{"compound": "Mo(110)/w-Al0.67Sc0.33N(0001)/Mo(110) capacitor in short circuit", "system": "8 cation planes thick, ordered alloy with zigzag chains of the rarer cation, bcc Mo strained to fit the film, single domain, with 1/3 F added for each outermost cation at its top interface, polarized toward the top interface", "method": "r²SCAN+rVV10", "remark": "not checked against measurements", "Φn(top interface) − Φn(stoichiometric top interface) [eV]": -0.05}
{"compound": "SiH3SiH2SiH2* on iPr-amd-precovered Si-terminated CoSi2(111) (1.3 iPr-amd per nm²)", "system": "1.49 nm² cell, iPr-amd: N,N'-diisopropylacetamidinate", "method": "rev-vdW-DF2", "d(Si_ads–Co_surf), shortest [Å]": 2.32, "shortest bond between an Si atom of the adsorbate and an Si atom of the surface [Å]": 2.82, "largest Si-H bond length inside the adsorbate [Å]": 1.52, "maximum Si-Si bond length within the adsorbate [Å]": 2.38}
{"compound": "acetic acid (HAc) on a bare (110)-oriented InAs substrate", "system": "coverage 0.64 per nm², intact", "method": "RPBE-D3//r²SCAN+rVV10", "remark": "the same calculation in r2SCAN+rVV10 missed its lab check", "ΔE_ads (negative means binding) [eV]": -0.68}
{"compound": "Ge(001)-(2×1):Cl surface, apart from the reacting sites", "system": "reaction H2O(g) → OH* + H* (dissociative adsorption) at the two atoms of one dimer (bare Ge and bare Ge), 2.56 nm² cell", "method": "rev-vdW-DF2//r²SCAN+rVV10", "remark": "r2SCAN+rVV10 missed its lab check on barriers", "Ea from the adsorbed state [eV]": 1.30, "transition-state energy relative to the separated reactants [eV]": 0.23, "barrier for the reverse reaction [eV]": 1.21}
{"compound": "OsAl", "space_group": "Pm-3m, cubic", "system": "Y_Al, rich limits set by the pure elements or spontaneous vacancies, ignoring other compounds", "method": "RPBE on r²SCAN geometries", "remark": "not checked against measurements", "dissolution energy of Y from bulk Y (Os-rich) [eV]": 1.26, "dissolution energy of Y from bulk Y (Al-rich) [eV]": 1.98}
{"compound": "H_i point defect near the interface of a-Al2O3 on a-SiO2", "system": "4.7 Å into the amorphous SiO2 from interface 1, bonded to 1 O at charge +1, bonded to 1 Si at charge -1, Fermi level at the VBM of amorphous Al2O3, against H2 molecules", "method": "HSE", "remark": "one site in one model; not converged with the cell's size; not checked against measurements", "formation energy of the -1 charge state [eV]": 5.24}
{"compound": "non-crystalline Ga-Zn oxide of metal composition Ga:Zn = 1:5", "system": "Zn atom (bonded to 4 O; 2.69 Å from the defect) at interstitial H (charge -1; as a hydroxyl; nearest metals Ga at 2.3 Å, Zn at 2.6 Å, Zn at 2.7 Å, Ga at 2.7 Å and Ga at 3.4 Å)", "method": "HSE06 on r²SCAN geometries", "remark": "such values missed their lab check; a learned potential made the glass; metals trap two of the electrons, and in HSE06 such forms are almost never as stable as charge +1; the sign means little, as η is near 1", "⁶⁷Zn quadrupolar coupling constant C_Q [MHz]": 23.9}
{"compound": "InGaZnO4", "space_group": "P2/m, monoclinic", "system": "W_Ga, Ga and Zn ordered in rows, charge +1, spin 1, about Cs symmetry, nucleus: Ga with 5 O at 1.86 to 2.17 Å, 3.36 Å from the atom with the most spin, mean of 2 alike", "method": "PBEsol on HSE06 geometries", "remark": "the sign means little, as η is near 1", "⁶⁹Ga nuclear quadrupole coupling eQV_zz/h [MHz]": -14.4}
{"compound": "Cu(iPr-amd) + O → Cu(CH3CH(CH2)NC(CH3)NCH(CH3)CH3) + OH (gas-phase abstraction)", "system": "iPr-amd: N,N'-diisopropylacetamidinate", "method": "PW6B95-D3(BJ)//ωB97X-D3(BJ)", "remark": "the same calculation in ωB97M-V missed its lab check on activation energies; the saddle lies below the separated products", "transition-state enthalpy relative to the separated reactants at 298 K for the triplet pathway [kJ/mol]": -200.1}
{"compound": "C dangling bond (backed by three Si, a C adatom over a second-layer C) with added H near the interface of nitrided SiO2 on the polar faces of 4H-SiC", "system": "0.4 Å into the amorphous SiO2 from interface 1, the Si face, (0001), of 4H-SiC against nitrided SiO2", "method": "HSE", "remark": "one site in one model; a lower structure may be missing; this method missed its lab check", "reaction energy of defect passivation against molecular H2, with the Fermi level half the band gap above the 4H-SiC valence band edge (positive if endothermic, negative if exothermic) [eV]": -1.40}
{"compound": "the reaction AlH3(N(CH3)3)* → AlH3* + N(CH3)3* on Ir(111) precovered with 1.9 hfac per nm²", "system": "1.61 nm² cell, hfac: hexafluoroacetylacetonate", "method": "r²SCAN+rVV10//rev-vdW-DF2", "remark": "the same calculation in rev-vdW-DF2 missed its lab check on clean surfaces' barriers; the barrier may be too high, as the path starts above the reactants' lowest state; only an estimate, as no saddle converged; further bonds break past the saddle", "apparent activation barrier, referenced to the gas-phase reactant [eV]": -3.20}
{"compound": "β-Ga2O3", "system": "Vac_O-S_O pair, on the O site with 3 Ga neighbours at a mean 1.91 Å and the O site with 4 Ga neighbours at a mean 2.01 Å, net spin 0 μB at charge +2 and 1 μB at charge +1, in a metastable form at charge +1", "method": "DD-r²SCAN", "remark": "one charge is never the lowest (negative U); the host also self-traps holes; such values missed their lab check", "emission linewidth at 0 K for hole capture by the +1 charge state [eV]": 0.56}
{"compound": "amorphous LaAlO3 with one added Ga atom", "system": "charge +1, Fermi level at mid-gap, mean over cells' lowest sites", "method": "r²SCAN+rVV10 on r²SCAN geometries", "remark": "not checked against measurements; a learned potential made the glass", "heat of solution relative to bulk Ga [eV]": 0.37, "solution energy relative to a free Ga atom [eV]": -2.66}
{"compound": "aqueous etching reaction in which HF acts with HCl to split the Si–N bond of Si(NH2)2(OH)-N(SiH3)2 (a model cluster for Si3N4)", "system": "3 further explicit waters, etchant at 1 mol/L, its parts already together, associative path", "method": "ωB97M-V/SMD//B3LYP-D4", "remark": "this method missed its lab check; in ωB97M-V/SMD it lies below a neighboring minimum, so is no barrier from that side", "Gibbs free energy of the second transition state (H transfer) relative to the separated reactants at 25 °C [kJ/mol]": -45.1, "G(TS4) − G(separated reactants) for H transfer at 25 °C [kJ/mol]": -79.0}
{"compound": "a-InGaZnO (In:Ga:Zn = 4:1:1)", "system": "In atom (bonded to 6 O; 3.36 Å from the defect) at interstitial H (charge -1; as H on metal; nearest metals In at 1.8 Å, In at 2.1 Å, Zn at 3.0 Å, In at 3.1 Å and In at 3.4 Å)", "method": "LAK on r²SCAN geometries", "remark": "such values missed their lab check, which had only other elements; a learned potential made the glass; usually not the lowest form at this charge; the sign means little, as η is near 1", "¹¹⁵In nuclear quadrupole coupling constant (C_Q) [MHz]": 217}
{"compound": "low-cristobalite SiO2(101) with 4.9 single silanol groups per square nanometre", "system": "reaction O-Cr(acac)2* + H2O → O-Cr(OH)(acac)* + Hacac (co-reactant's ligand exchange; following O-H* + Cr(acac)3 → O-Cr(acac)2* + Hacac; the grafted Cr is bonded to one O and one OH of the surface), 1.63 nm² cell", "method": "transition-state theory on ωB97M-V//r²SCAN+rVV10", "remark": "r2SCAN+rVV10 missed its lab check on barriers; a lower path may exist; the products lie above the transition state; the saddle may be that of another motion", "lg(k/s⁻¹), adsorbed state → TS, at 300 °C": 3.0, "lg(k/s⁻¹), adsorbed state → TS, at 400 °C": 4.4}
{"compound": "amorphous InGaZn4O7 capped with amorphous Al2O3", "system": "Zn atom (bonded to 3 O at 1.89 to 1.96 Å; 2.5 Å from the defect's centre; 3.1 Å into the amorphous InGaZn4O7 from the interface) at an O vacancy (charge +2; 2.2 Å into the amorphous InGaZn4O7 from the interface) in a stack", "method": "HSE", "remark": "one small model of the interface", "net charge on Zn from ground-state IAO population analysis [e]": 1.49}
{"compound": "initially bare (10-10)-oriented GaN after a surface uptake of 4.1 × 10¹⁴ HBr/cm²", "system": "removal of one surface atom as NH3(g), 0.99 nm² cell", "method": "r²SCAN+rVV10", "remark": "not checked against measurements; an upper bound", "minimum removal energy over the sites sampled, any ligands coming from the surface [eV]": 6.08}
{"compound": "amorphous In-Ga-Zn oxide (In:Ga:Zn = 1:4:1)", "system": "In atom (bonded to 5 O; 3.10 Å from the defect) at interstitial H (charge -1; as H on metal; nearest metals Ga at 1.7 Å, Ga at 1.8 Å, Ga at 2.6 Å, Zn at 2.7 Å and In at 3.1 Å)", "method": "LAK on r²SCAN geometries", "remark": "such values missed their lab check, which had only other elements; a learned potential made the glass; usually not the lowest form at this charge", "¹¹⁵In nuclear quadrupole coupling constant (C_Q) [MHz]": 301}
{"compound": "amorphous Ga-Zn oxide (Ga:Zn = 5:1)", "system": "O atom (bonded to 2 Ga and 1 Zn; 3.40 Å from the defect) at interstitial H (charge -1; as H on metal; nearest metals Ga at 1.6 Å, Ga at 2.6 Å, Ga at 2.7 Å, Ga at 2.8 Å and Zn at 2.9 Å)", "method": "HSE06 on r²SCAN geometries", "remark": "such values missed their lab check; a learned potential made the glass; usually not the lowest form at this charge", "¹⁷O quadrupole coupling C_Q (eQV_zz/h) [MHz]": 6.10}
{"compound": "free-standing graphene sheet with one Br atom on it and a V6 pore (one missing hexagon) whose 6 edge atoms are replaced by O", "method": "HSE06-D3(BJ) on r²SCAN+rVV10 geometries", "remark": "barely checked against measurements", "ΔE vs a pristine-sheet adatom (deepest site) [eV]": -0.16}
{"compound": "C", "space_group": "Fd-3m, cubic", "system": "N_C, net spin 0 μB at charge +1 and 1 μB at charge 0", "method": "HISS", "remark": "other motions may carry the capture; the carrier changes its orbital on the way; such barriers missed their lab check, and real ones can be far lower", "Eb (Marcus), hole capture, q = 0 [eV]": 0.70}
{"compound": "aqueous cleavage of the Si-O bond of Si(OH)3-OB(OH)2 (a cluster model of borosilicate glass) by HO2⁻ (keeping its O-O bond)", "system": "3 further explicit waters, etchant at 1 mol/L, associative path", "method": "ωB97M-V/C-PCM//B3LYP-D4", "remark": "this method missed its lab check", "Gibbs free energy of the reactant complex relative to the separated reactants at 25 °C [kJ/mol]": -26.9, "ΔG of TS1 for Si-O bond formation at 25 °C with respect to the separate reactants [kJ/mol]": 3.9, "relative Gibbs energy of the intermediate adduct (25 °C, separated reactants taken as zero) [kJ/mol]": -16.8, "relative Gibbs energy of TS2 (Si-O cleavage and H transfer, 25 °C, separated reactants = 0) [kJ/mol]": 20.6, "ΔG of the product complex vs. separated reactants (25 °C) [kJ/mol]": -5.8}
{"compound": "GaMe3 adsorbed on β-Si3N4(0001) with 6.0 Si-H and 6.0 NH per nm²", "system": "coverage 0.67 per nm², intact", "method": "ωB97M-V//r²SCAN+rVV10", "remark": "not checked against measurements", "ΔE_ads (negative means binding) [eV]": -0.81}